{"compound": "CaCuF4", "space_group": "No. 30", "method": "r2SCAN meta-GGA", "enthalpy of formation [eV atom⁻¹]": -2.98}
{"compound": "ordered CdTe0.5S0.5", "space_group": "No. 156", "method": "r²SCAN+rVV10", "electron effective mass in the ab plane [m₀]": 0.14, "electron effective mass me* along the c direction [m₀]": 0.13}
{"compound": "GeLa2Pd2", "space_group": "No. 15", "method": "r2SCAN meta-GGA", "number of 4s electrons per germanium atom in filled states": 1.4, "centre of gravity of the occupied Ge 4s states with respect to the Fermi energy [eV]": -8.55, "number of 4p electrons per germanium atom in filled states": 3.0, "centre of gravity of the occupied Ge 4p states with respect to the Fermi energy [eV]": -2.38}
{"compound": "SbZr", "space_group": "No. 63", "method": "r2SCAN meta-GGA", "4d-projected local density of states at the Fermi level per eV per zirconium atom": 1.02, "5s-projected local density of states at the Fermi level per eV per antimony atom": 0.010, "5p-projected local density of states at the Fermi level per eV per antimony atom": 0.17}
{"compound": "PaON", "space_group": "Pnma", "method": "r2SCAN meta-GGA", "b-axis hole effective mass [m₀]": 0.85, "c-axis hole mass mh,c [m₀]": 1.4, "hole effective mass along the a axis [m₀]": 3.2}
{"compound": "Al2GaSc3", "space_group": "No. 123", "method": "r2SCAN meta-GGA", "real part of the relative permittivity at 633 nm": -1.7, "imaginary relative permittivity (2nk) at 633 nm": 30}
{"compound": "BaY2Si2S8", "space_group": "Cc", "method": "r2SCAN meta-GGA", "Bader volume averaged over Ba sites [Å³]": 26.9, "Bader volume averaged over Y sites [Å³]": 15.3, "Bader volume averaged over Si sites [Å³]": 5.4, "Bader volume averaged over S sites [Å³]": 30.3}
{"compound": "La3InS6", "space_group": "P21212", "method": "r²SCAN shifted to the HSE06 gap", "refractive index along the a axis at 589 nm": 2.79, "b-axis refractive index at 589 nm": 2.87, "index of refraction for c-polarized light (589 nm)": 2.79}